Simulation summary

DFT (r2SCAN) predicts that tetragonal Al8Cr4Nd [#139] has a max. spin moment in a sphere (excl. 4f moments) of 2.97 μB and an energy difference E_non-AM − E_AM between the most stable non-altermagnetic and altermagnetic orders of -198 meV per magnetic atom. DFT (r2SCAN) gives hexagonal Sn6Mn6Er [#191] a max. spin moment in a sphere (excl. 4f moments) of 3.63 μB and an energy difference E_non-AM − E_AM between the most stable non-altermagnetic and altermagnetic orders of -85 meV per magnetic atom. DFT (r2SCAN) predicts that orthorhombic Co2Nd2SiC [#71] has a max. spin moment in a sphere (excl. 4f moments) of 0.77 μB. DFT (r2SCAN) gives hexagonal GaNiEr3S7 [#173] a max. spin moment in a sphere (excl. 4f moments) of 1.36 μB, a mean spin-splitting energy over the uppermost 1 eV of the occupied bands of 0.026 eV, an average spin splitting in the lowest 1 eV of unoccupied states of 0.013 eV and an energy difference E_non-AM − E_AM between the most stable non-altermagnetic and altermagnetic orders of -0.1 meV per magnetic atom. r²SCAN+U predicts that perovskite VTmO3 has a max. spin moment in a sphere (excl. 4f moments) of 1.46 μB, a mean spin-splitting energy over the uppermost 1 eV of the occupied bands of 0.013 eV, an average spin splitting in the lowest 1 eV of unoccupied states of 0.003 eV and an energy difference E_non-AM − E_AM between the most stable non-altermagnetic and altermagnetic orders of 3.5 meV per magnetic atom. DFT (r2SCAN) predicts that PrCrGe3 [P63/mmc] has a max. spin moment in a sphere (excl. 4f moments) of 2.74 μB and an energy difference E_non-AM − E_AM between the most stable non-altermagnetic and altermagnetic orders of -64 meV per magnetic atom. r²SCAN+U predicts that tetragonal Cu3DyPb2Sr2O8 [#123] has a max. spin moment in a sphere (excl. 4f moments) of 0.59 μB. DFT (r2SCAN) gives tetragonal Co4TmB4 [#137] a max. spin moment in a sphere (excl. 4f moments) of 0.62 μB and an energy difference E_non-AM − E_AM between the most stable non-altermagnetic and altermagnetic orders of -29 meV per magnetic atom. DFT (r2SCAN) gives orthorhombic Cr6DyGe6 [#38] a max. spin moment in a sphere (excl. 4f moments) of 2.82 μB. DFT (r2SCAN) predicts that orthorhombic CoTbSi [#62] has a max. spin moment in a sphere (excl. 4f moments) of 1.04 μB, a mean spin-splitting energy over the uppermost 1 eV of the occupied bands of 0.047 eV, an average spin splitting in the lowest 1 eV of unoccupied states of 0.081 eV, a highest degree of spin polarisation of an electric current of 15 % and an energy difference E_non-AM − E_AM between the most stable non-altermagnetic and altermagnetic orders of 6.8 meV per magnetic atom. DFT (r2SCAN) gives monoclinic Ru3ErBa4O12 [#8] a max. spin moment in a sphere (excl. 4f moments) of 1.29 μB. DFT (r2SCAN) gives tetragonal FePrSi [#129] a max. spin moment in a sphere (excl. 4f moments) of 2.44 μB. DFT (r2SCAN) gives orthorhombic CoTmGe [#62] a max. spin moment in a sphere (excl. 4f moments) of 1.17 μB and an energy difference E_non-AM − E_AM between the most stable non-altermagnetic and altermagnetic orders of -4.0 meV per magnetic atom. DFT (r2SCAN) predicts that tetragonal Fe3Ho2Si5 [#128] has a max. spin moment in a sphere (excl. 4f moments) of 0.85 μB, a mean spin-splitting energy over the uppermost 1 eV of the occupied bands of 0.019 eV, an average spin splitting in the lowest 1 eV of unoccupied states of 0.032 eV, a highest degree of spin polarisation of an electric current of 27 % and an energy difference E_non-AM − E_AM between the most stable non-altermagnetic and altermagnetic orders of 0.5 meV per magnetic atom. DFT (r2SCAN) gives hexagonal Mn6TmGe6 [#191] a max. spin moment in a sphere (excl. 4f moments) of 2.44 μB and an energy difference E_non-AM − E_AM between the most stable non-altermagnetic and altermagnetic orders of -181 meV per magnetic atom. r²SCAN+U predicts that orthorhombic FeHoO3 [#62] has a max. spin moment in a sphere (excl. 4f moments) of 3.93 μB, a mean spin-splitting energy over the uppermost 1 eV of the occupied bands of 0.020 eV, an average spin splitting in the lowest 1 eV of unoccupied states of 0.006 eV and an energy difference E_non-AM − E_AM between the most stable non-altermagnetic and altermagnetic orders of 28 meV per magnetic atom.